First-principles data

Compound; Space group; System; Theory; Density of states within about 0.4 eV of the Fermi level [states/eV per atom]
Ni2In3; P-3m1; Ga_{In} (6-fold site), sublattice concentration 1/18; r2SCAN; 0.335
WTiMo2Te8; P3m1; Vac_{Te} (q = 0) (site 8 of 8), periodic cell with 36 atoms; r2SCAN; 0.333
Co3NiSi8; C2/m; -; r2SCAN; 0.244
TiTaNbC3; P3m1; vanadium on the Ta site, sublattice concentration 1/4; PBEsol; 0.347